Compound	Theory	Eckart tunneling factor at the highest transition state (100 °C, triplet path)	Eckart tunneling factor at the highest transition state (200 °C, triplet path)	Eckart tunneling factor at the highest transition state (300 °C, triplet path)	Eckart tunneling factor at the highest transition state (400 °C, triplet path)
gas-phase oxidative addition CuCp + NH3 → CuH(NH2)Cp	ωB97M-V//ωB97X-D3(BJ)	5.3	2.6	1.9	1.6